DFT results

- ScFeNiAl in #216: DFT-r2SCAN average volume of scandium atoms by Bader partitioning 9.9 Å³, average volume of iron atoms by Bader partitioning 17.6 Å³, average volume of nickel atoms by Bader partitioning 18.1 Å³, average volume of aluminum atoms by Bader partitioning 10.4 Å³
- CsHgInF6 in #74: DFT-r2SCAN average volume of cesium atoms by Bader partitioning 41.5 Å³, average volume of mercury atoms by Bader partitioning 19.0 Å³, average volume of indium atoms by Bader partitioning 11.0 Å³, average volume of fluorine atoms by Bader partitioning 16.8 Å³
- ScZrC in #14: DFT-r2SCAN average volume of scandium atoms by Bader partitioning 12.6 Å³, average volume of zirconium atoms by Bader partitioning 22.8 Å³, average volume of carbon atoms by Bader partitioning 16.9 Å³
- Cu2Cr3HfSe8 in #166: DFT-r2SCAN average volume of copper atoms by Bader partitioning 15.0 Å³, average volume of chromium atoms by Bader partitioning 10.8 Å³, average volume of hafnium atoms by Bader partitioning 13.0 Å³, average volume of selenium atoms by Bader partitioning 27.1 Å³
- KTlRuCl6 in #5: r²SCAN+rVV10 average volume of potassium atoms by Bader partitioning 22.1 Å³, average volume of thallium atoms by Bader partitioning 32.5 Å³, average volume of ruthenium atoms by Bader partitioning 12.6 Å³, average volume of chlorine atoms by Bader partitioning 29.9 Å³
- EuZrP2 in #166: DFT-r2SCAN average volume of europium atoms by Bader partitioning 18.5 Å³, average volume of zirconium atoms by Bader partitioning 13.9 Å³, average volume of phosphorus atoms by Bader partitioning 27.2 Å³
- Ni2CoV3(PO4)6 in P1: r²SCAN+U average volume of nickel atoms by Bader partitioning 10.2 Å³, average volume of cobalt atoms by Bader partitioning 8.6 Å³, average volume of vanadium atoms by Bader partitioning 6.8 Å³, average volume of phosphorus atoms by Bader partitioning 2.8 Å³, average volume of oxygen atoms by Bader partitioning 14.7 Å³
- YbCN3H3 in #176: DFT-r2SCAN average volume of ytterbium atoms by Bader partitioning 15.8 Å³, average volume of carbon atoms by Bader partitioning 5.3 Å³, average volume of nitrogen atoms by Bader partitioning 15.5 Å³, average volume of hydrogen atoms by Bader partitioning 4.4 Å³
- SrCa4Ag in P21/m: DFT-r2SCAN average volume of strontium atoms by Bader partitioning 36.5 Å³, average volume of calcium atoms by Bader partitioning 33.0 Å³, average volume of silver atoms by Bader partitioning 76.3 Å³
- C22H18CoN2O10 in #2: r²SCAN+rVV10 average volume of nitrogen atoms by Bader partitioning 13.3 Å³, average volume of hydrogen atoms by Bader partitioning 4.2 Å³, average volume of cobalt atoms by Bader partitioning 9.5 Å³, average volume of carbon atoms by Bader partitioning 8.9 Å³, average volume of oxygen atoms by Bader partitioning 16.2 Å³
- Re2Co21B6 in Fm-3m: DFT-r2SCAN average volume of rhenium atoms by Bader partitioning 15.2 Å³, average volume of cobalt atoms by Bader partitioning 9.8 Å³, average volume of boron atoms by Bader partitioning 7.2 Å³
- Sr17Ta10S42 in #1: r²SCAN+rVV10 average volume of strontium atoms by Bader partitioning 18.9 Å³, average volume of tantalum atoms by Bader partitioning 13.3 Å³, average volume of sulfur atoms by Bader partitioning 31.3 Å³
- Sr3Co3O8 in #8: r²SCAN+U average volume of strontium atoms by Bader partitioning 15.8 Å³, average volume of cobalt atoms by Bader partitioning 8.4 Å³, average volume of oxygen atoms by Bader partitioning 12.7 Å³
- Y3Rh8Zn in #160: DFT-r2SCAN average volume of yttrium atoms by Bader partitioning 14.3 Å³, average volume of rhodium atoms by Bader partitioning 18.3 Å³, average volume of zinc atoms by Bader partitioning 14.8 Å³
- CoMnTeO6 in P42nm: r²SCAN+U average volume of cobalt atoms by Bader partitioning 8.4 Å³, average volume of manganese atoms by Bader partitioning 6.9 Å³, average volume of tellurium atoms by Bader partitioning 8.7 Å³, average volume of oxygen atoms by Bader partitioning 11.6 Å³
- Ag2ScTi2S6 in P-31m: DFT-r2SCAN average volume of silver atoms by Bader partitioning 18.2 Å³, average volume of scandium atoms by Bader partitioning 9.8 Å³, average volume of titanium atoms by Bader partitioning 9.2 Å³, average volume of sulfur atoms by Bader partitioning 24.8 Å³
- LaBe13 in Fm-3c: DFT-r2SCAN average volume of lanthanum atoms by Bader partitioning 20.0 Å³, average volume of beryllium atoms by Bader partitioning 9.3 Å³
- PbAs4Te7 in #164: r²SCAN+rVV10 average volume of lead atoms by Bader partitioning 26.6 Å³, average volume of arsenic atoms by Bader partitioning 20.8 Å³, average volume of tellurium atoms by Bader partitioning 34.1 Å³
- Cs6Rb2Au2O in #12: DFT-r2SCAN average volume of cesium atoms by Bader partitioning 53.6 Å³, average volume of rubidium atoms by Bader partitioning 119.0 Å³, average volume of gold atoms by Bader partitioning 59.8 Å³, average volume of oxygen atoms by Bader partitioning 20.1 Å³
- Pd7Se2 in #14: DFT-r2SCAN average volume of palladium atoms by Bader partitioning 16.0 Å³, average volume of selenium atoms by Bader partitioning 15.2 Å³
- MnGa5 in #140: DFT-r2SCAN average volume of manganese atoms by Bader partitioning 12.8 Å³, average volume of gallium atoms by Bader partitioning 17.7 Å³
- VNiSb2 in #62: DFT-r2SCAN average volume of vanadium atoms by Bader partitioning 12.2 Å³, average volume of nickel atoms by Bader partitioning 13.8 Å³, average volume of antimony atoms by Bader partitioning 23.7 Å³
- Ca2AlSi in #11: DFT-r2SCAN average volume of calcium atoms by Bader partitioning 15.9 Å³, average volume of aluminum atoms by Bader partitioning 30.6 Å³, average volume of silicon atoms by Bader partitioning 41.9 Å³
- La4O3N in #221: DFT-r2SCAN average volume of lanthanum atoms by Bader partitioning 20.7 Å³, average volume of oxygen atoms by Bader partitioning 13.5 Å³, average volume of nitrogen atoms by Bader partitioning 15.9 Å³
- HoRhIn5 in #123: DFT-r2SCAN average volume of holmium atoms by Bader partitioning 17.7 Å³, average volume of rhodium atoms by Bader partitioning 21.3 Å³, average volume of indium atoms by Bader partitioning 23.8 Å³
- Zr6C2N in #136: DFT-r2SCAN average volume of zirconium atoms by Bader partitioning 17.7 Å³, average volume of carbon atoms by Bader partitioning 15.9 Å³, average volume of nitrogen atoms by Bader partitioning 13.1 Å³
- ordered Zr0.25Ti0.75Se2 in #166: r²SCAN+rVV10 average volume of zirconium atoms by Bader partitioning 12.9 Å³, average volume of titanium atoms by Bader partitioning 9.6 Å³, average volume of selenium atoms by Bader partitioning 30.3 Å³
- YSc2Ru in #71: DFT-r2SCAN average volume of yttrium atoms by Bader partitioning 21.4 Å³, average volume of scandium atoms by Bader partitioning 16.1 Å³, average volume of ruthenium atoms by Bader partitioning 36.0 Å³
- Mg2Pt9Sb in #123: DFT-r2SCAN average volume of magnesium atoms by Bader partitioning 4.9 Å³, average volume of platinum atoms by Bader partitioning 18.1 Å³, average volume of antimony atoms by Bader partitioning 14.9 Å³
- LaZrAl4 in #216: DFT-r2SCAN average volume of lanthanum atoms by Bader partitioning 22.2 Å³, average volume of zirconium atoms by Bader partitioning 18.8 Å³, average volume of aluminum atoms by Bader partitioning 19.9 Å³
- CaCo6As4 in P-6m2: DFT-r2SCAN average volume of calcium atoms by Bader partitioning 11.6 Å³, average volume of cobalt atoms by Bader partitioning 11.4 Å³, average volume of arsenic atoms by Bader partitioning 16.5 Å³
- Y3Au4Si4 in #71: DFT-r2SCAN average volume of yttrium atoms by Bader partitioning 15.7 Å³, average volume of gold atoms by Bader partitioning 25.0 Å³, average volume of silicon atoms by Bader partitioning 17.4 Å³